crystal & symmetry & system & functional & remark & effective mass of electrons [m₀] \\
\hline
ZnSiO3 & C2/m & +3% uniaxial strain along [010] & LAK & - & 0.33 \\
tetragonal ordered Mg$_{0.75}$Cd$_{0.125}$Zn$_{0.125}$O & P4/mmm, No. 123 & +2% [001] uniaxial strain & GLLB-SC & - & 0.32 \\
TaNbN2 & C2 & -3.6% uniaxial strain along [100], other dimensions held & revTPSS & doubtful & 0.46 \\
hexagonal ordered W$_{0.75}$Mo$_{0.25}$Se$_{2}$ & P-6m2, No. 187 & +2% [11-20] uniaxial strain & rev-vdW-DF2 & doubtful & 0.58 \\
monoclinic ordered Sc$_{0.4}$In$_{0.4}$Al$_{0.2}$N & C2/m, No. 12 & -0.75% [010] uniaxial strain & DFT (PBE) & - & 0.51 \\
monoclinic ordered ZnGeAs$_{0.5}$P$_{1.5}$ & C2, No. 5 & P = 1.5 GPa & SCAN & doubtful & 0.37 \\
trigonal ordered Cd$_{0.5}$Zn$_{0.5}$Se & P3m1, No. 156 & +1% [0001] uniaxial strain & DFT (PBEsol) & - & 0.07 \\
Cu6S2HCl & C2 & - & DFT (PBE) & - & 0.28 \\
BaSrTiZrO6 & F-43m & -2.4% biaxial strain in the (001) plane & r2SCAN meta-GGA & - & 0.61 \\
rhombohedral perovskite BiAlO$_{3}$ & - & shear strain of +5.4% between the [0001] and [1-100] directions & DFT (PBE) & - & 0.39 \\
tetragonal GeTiO$_{4}$ & P-42$_{1}$m, No. 113 & - & DFT (PBE) & - & 1.45 \\
rhombohedral ordered In$_{0.5}$Al$_{1.5}$O$_{3}$ & R3, No. 146 & under biaxial strain of +2.4% in the (0001) plane, other dimensions fixed & DFT (PBE) & - & 0.33 \\
tetragonal ordered Na$_{0.5}$Li$_{0.5}$BO$_{2}$ & I-4, No. 82 & - & SCAN & - & 0.64 \\
orthorhombic ordered TiSn$_{0.5}$Si$_{0.5}$O$_{4}$ & Pmmm, No. 47 & P = 16 GPa & DFT (PBEsol) & - & 0.87 \\
RbAu3S2 & C2/m & -0.75% uniaxial strain along [010] & DFT (PBE) & - & 0.38 \\
orthorhombic Pb$_{2}$TiSnO$_{6}$ & Pmm2, No. 25 & P = 4 GPa & DFT (PBEsol) & - & 0.61 \\
Ba2LaTaO6 & R-3 & - & DFT (PBE) & - & 0.83 \\
GeSe & - & ultrathin sheet, +1.6% in-plane uniaxial strain perpendicular to the shortest lattice vector, other dimensions fixed & DFT (PBE) & doubtful: the k-points may have missed a band edge, or a crossing of bands & 0.32 \\
ScSbSeTe$_{2}$ & - & ultrathin sheet, +2% in-plane biaxial strain & r2SCAN meta-GGA & - & 0.28 \\
NaAgCl2 & P4/mmm & - & DFT (PBE) & - & 0.31 \\
orthorhombic ordered SrHf$_{0.5}$Ti$_{0.5}$O$_{3}$ & Pmm2, No. 25 & (001) plane strained biaxially by +3% & DFT (PBE) & - & 1.05 \\
tetragonal ordered Ga$_{0.4}$Al$_{0.6}$As & I-4m2, No. 119 & P = 6 GPa & DFT (PBE) & doubtful & 0.34 \\
rhombohedral Zn$_{7}$S$_{4}$Se$_{3}$ & R3m, No. 160 & - & PBEsol+D3(BJ) & - & 0.15 \\
trigonal Mg$_{3}$Zn$_{2}$CdS$_{3}$Se$_{3}$ & P31m, No. 157 & +2.4% [0001] uniaxial strain & PBEsol+U & - & 0.16 \\